{"formula": "Au7CaIn2Si2", "sg": "#12", "xc": "r²SCAN", "number of electrons in occupied 3p states per Si atom": 3.2, "occupied Si 3p band centre relative to E_F [eV]": -4.53}
{"formula": "Nb14PtSn", "sg": "#65", "xc": "r²SCAN", "number of electrons in occupied 4d states per Nb atom": 4.2, "occupied Nb 4d band centre relative to E_F [eV]": -1.78, "number of electrons in occupied 5d states per Pt atom": 8.8, "occupied Pt 5d band centre relative to E_F [eV]": -4.06, "number of electrons in occupied 5s states per Sn atom": 1.2, "occupied Sn 5s band centre relative to E_F [eV]": -8.46}
{"formula": "ordered Ta0.5Nb0.5Au", "sg": "#35", "xc": "r²SCAN", "number of electrons in occupied 5d states per Ta atom": 4.0, "occupied Ta 5d band centre relative to E_F [eV]": -2.18, "number of electrons in occupied 4d states per Nb atom": 4.3, "occupied Nb 4d band centre relative to E_F [eV]": -2.11, "number of electrons in occupied 5d states per Au atom": 9.6, "occupied Au 5d band centre relative to E_F [eV]": -4.99}
{"formula": "BiBr6Cs2Tl", "sg": "#14", "xc": "r²SCAN+rVV10", "number of electrons in occupied 5p states per Cs atom": 6.0, "centre of gravity of the occupied Cs 5p states with respect to the top of the valence band [eV]": -7.68, "number of electrons in occupied 6s states per Tl atom": 1.9, "centre of gravity of the occupied Tl 6s states with respect to the top of the valence band [eV]": -4.03, "number of electrons in occupied 6p states per Tl atom": 0.9, "number of electrons in occupied 6s states per Bi atom": 2.0}
{"formula": "BHf2Sb", "sg": "#194", "xc": "r²SCAN", "number of electrons in occupied 5p states per Sb atom": 3.5, "occupied Sb 5p band centre relative to E_F [eV]": -3.26}
{"formula": "ZnZr3", "sg": "#223", "xc": "r²SCAN", "number of electrons in occupied 4d states per Zr atom": 3.3, "occupied Zr 4d band centre relative to E_F [eV]": -1.23, "number of electrons in occupied 3d states per Zn atom": 9.9, "occupied Zn 3d band centre relative to E_F [eV]": -6.84}
{"formula": "KLiTe3Th", "sg": "#63", "xc": "r²SCAN+rVV10", "number of electrons in occupied 3p states per K atom": 6.0, "centre of gravity of the occupied K 3p states with respect to the top of the valence band [eV]": -13.46, "number of electrons in occupied 6d states per Th atom": 2.4, "number of electrons in occupied 5f states per Th atom": 0.6, "centre of gravity of the occupied Th 5f states with respect to the top of the valence band [eV]": -0.72, "number of electrons in occupied 5s states per Te atom": 1.7}
{"formula": "As4Bi6MgO20", "sg": "#2", "xc": "r²SCAN", "number of electrons in occupied 4p states per As atom": 1.2, "centre of gravity of the occupied As 4p states with respect to the top of the valence band [eV]": -4.77, "number of electrons in occupied 2p states per O atom": 5.0, "centre of gravity of the occupied O 2p states with respect to the top of the valence band [eV]": -2.49}
{"formula": "PrS6Y3", "sg": "#11", "xc": "r²SCAN", "number of electrons in occupied 5d states per Pr atom": 1.8, "number of electrons in occupied 4d states per Y atom": 1.7, "number of electrons in occupied 3p states per S atom": 4.8, "centre of gravity of the occupied S 3p states with respect to the top of the valence band [eV]": -2.12}
{"formula": "B8CeEu", "sg": "#65", "xc": "r²SCAN", "number of electrons in occupied 4f states per Eu atom": 6.7, "occupied Eu 4f band centre relative to E_F [eV]": -0.49, "number of electrons in occupied 2p states per B atom": 2.3, "occupied B 2p band centre relative to E_F [eV]": -4.70}
{"formula": "Cs2Li12Te7", "sg": "#147", "xc": "r²SCAN+rVV10", "number of electrons in occupied 5p states per Cs atom": 6.0, "centre of gravity of the occupied Cs 5p states with respect to the top of the valence band [eV]": -8.64, "number of electrons in occupied 5s states per Te atom": 1.8, "centre of gravity of the occupied Te 5s states with respect to the top of the valence band [eV]": -10.27, "number of electrons in occupied 5p states per Te atom": 5.3, "centre of gravity of the occupied Te 5p states with respect to the top of the valence band [eV]": -1.75}
{"formula": "NH4CuPO4·H2O", "sg": "#14", "xc": "r²SCAN+U+rVV10", "number of electrons in occupied 3p states per P atom": 1.1, "centre of gravity of the occupied P 3p states with respect to the top of the valence band [eV]": -4.88, "number of electrons in occupied 2p states per O atom": 5.1, "centre of gravity of the occupied O 2p states with respect to the top of the valence band [eV]": -3.04}
{"formula": "LaHfZn17", "sg": "R3m", "xc": "r²SCAN", "number of electrons in occupied 5d states per La atom": 3.5, "occupied La 5d band centre relative to E_F [eV]": -2.34, "number of electrons in occupied 4f states per La atom": 0.2, "occupied La 4f band centre relative to E_F [eV]": -1.93, "number of electrons in occupied 5d states per Hf atom": 3.9, "occupied Hf 5d band centre relative to E_F [eV]": -2.07}
{"formula": "BaCr2CuO8", "sg": "#2", "xc": "r²SCAN+U", "number of electrons in occupied 5p states per Ba atom": 5.9, "centre of gravity of the occupied Ba 5p states with respect to the top of the valence band [eV]": -10.65, "number of electrons in occupied 3d states per Cu atom": 9.1, "centre of gravity of the occupied Cu 3d states with respect to the top of the valence band [eV]": -3.16, "number of electrons in occupied 3d states per Cr atom": 3.9, "centre of gravity of the occupied Cr 3d states with respect to the top of the valence band [eV]": -3.94}
{"formula": "CsF6MgRh", "sg": "#74", "xc": "r²SCAN", "number of electrons in occupied 5p states per Cs atom": 6.0, "centre of gravity of the occupied Cs 5p states with respect to the top of the valence band [eV]": -6.76, "number of electrons in occupied 4d states per Rh atom": 7.0, "centre of gravity of the occupied Rh 4d states with respect to the top of the valence band [eV]": -1.93, "number of electrons in occupied 2p states per F atom": 5.7, "centre of gravity of the occupied F 2p states with respect to the top of the valence band [eV]": -4.10}
{"formula": "BaMnTe4Y", "sg": "#11", "xc": "r²SCAN+rVV10", "number of electrons in occupied 5p states per Ba atom": 6.0, "centre of gravity of the occupied Ba 5p states with respect to the top of the valence band [eV]": -13.72, "number of electrons in occupied 4d states per Y atom": 1.9, "number of electrons in occupied 3d states per Mn atom": 5.5, "centre of gravity of the occupied Mn 3d states with respect to the top of the valence band [eV]": -3.34, "number of electrons in occupied 5s states per Te atom": 1.8}
{"formula": "MgOSc3", "sg": "#63", "xc": "r²SCAN", "number of electrons in occupied 3d states per Sc atom": 1.9, "occupied Sc 3d band centre relative to E_F [eV]": -1.26, "number of electrons in occupied 2p states per O atom": 5.0, "occupied O 2p band centre relative to E_F [eV]": -6.47}
{"formula": "SrPd6Al4", "sg": "P-6m2", "xc": "r²SCAN", "number of electrons in occupied 4d states per Pd atom": 9.4, "occupied Pd 4d band centre relative to E_F [eV]": -3.53, "number of electrons in occupied 3p states per Al atom": 2.1, "occupied Al 3p band centre relative to E_F [eV]": -3.48}
{"formula": "Sc6BS5", "sg": "C2/m", "xc": "r²SCAN", "number of electrons in occupied 3d states per Sc atom": 1.9, "occupied Sc 3d band centre relative to E_F [eV]": -3.43, "number of electrons in occupied 2p states per B atom": 2.8, "occupied B 2p band centre relative to E_F [eV]": -1.81, "number of electrons in occupied 3p states per S atom": 4.8, "occupied S 3p band centre relative to E_F [eV]": -5.26}
{"formula": "Ba4BiScTi4O15", "sg": "Cmmm", "xc": "r²SCAN", "number of electrons in occupied 3d states per Sc atom": 1.3, "centre of gravity of the occupied Sc 3d states with respect to the top of the valence band [eV]": -2.67, "number of electrons in occupied 3d states per Ti atom": 2.0, "centre of gravity of the occupied Ti 3d states with respect to the top of the valence band [eV]": -3.00, "number of electrons in occupied 2p states per O atom": 5.1, "centre of gravity of the occupied O 2p states with respect to the top of the valence band [eV]": -1.98}
{"formula": "BaBiHgK", "sg": "#216", "xc": "r²SCAN+rVV10", "number of electrons in occupied 6s states per Bi atom": 1.8, "centre of gravity of the occupied Bi 6s states with respect to the top of the valence band [eV]": -9.50, "number of electrons in occupied 6p states per Bi atom": 4.7, "centre of gravity of the occupied Bi 6p states with respect to the top of the valence band [eV]": -0.82}
{"formula": "InLa2N", "sg": "#63", "xc": "r²SCAN", "number of electrons in occupied 5p states per In atom": 2.0, "occupied In 5p band centre relative to E_F [eV]": -1.83, "number of electrons in occupied 2p states per N atom": 3.9, "occupied N 2p band centre relative to E_F [eV]": -3.09}
{"formula": "Ca2MgSb2", "sg": "#14", "xc": "r²SCAN+rVV10", "number of electrons in occupied 5s states per Sb atom": 1.8, "centre of gravity of the occupied Sb 5s states with respect to the top of the valence band [eV]": -8.80, "number of electrons in occupied 5p states per Sb atom": 4.9, "centre of gravity of the occupied Sb 5p states with respect to the top of the valence band [eV]": -1.83}
{"formula": "B4MnTb", "sg": "#55", "xc": "r²SCAN", "number of electrons in occupied 5d states per Tb atom": 2.1, "occupied Tb 5d band centre relative to E_F [eV]": -4.13, "number of electrons in occupied 3d states per Mn atom": 5.6, "occupied Mn 3d band centre relative to E_F [eV]": -2.71, "number of electrons in occupied 2p states per B atom": 2.5, "occupied B 2p band centre relative to E_F [eV]": -4.48}